Crystal  System  Theory  Remark  log10 of the rate coefficient for molecular desorption in s⁻¹ at 250 °C  log10 of the rate coefficient for molecular desorption in s⁻¹ at 400 °C
methylated a-SiO₂ representing SiOCH, with surface densities of 2.8 nm⁻² for Si-CH₃ and 1.4 nm⁻² for OH  MoCl5 adsorbed on a full inhibitor layer of acetic acid (bound by AcOH + OH* → C2H3O2* + H2O; 0.7 per nm²), 1.45 nm² cell  transition-state theory on HSE06-D3(BJ)//r2SCAN+rVV10  not checked against measurements; one patch of a glass that a learned potential made; the slab may have a lower form; with estimated vibrations  11.6  12.7